Al₂O₃/Si(001), Al atom (bonded to 4 O at 1.82 to 2.04 Å and 1 Al at 2.78 Å; 1.6 Å from the defect's centre; 2.5 Å into the amorphous Al2O3 from the interface) at an O vacancy (charge 0; 2.8 Å into the amorphous Al2O3 from the interface) in a stack | r²SCAN ΔSCF on HSE06 geometries (remark: atoms' shifts narrowly missed their lab check; one small model of the interface; the frozen core made Al's shifts 12% off in test molecules) | Al 2p chemical shift from the average binding energy in the bulk-like region of the amorphous Al₂O₃ in the absence of the defect -0.72 eV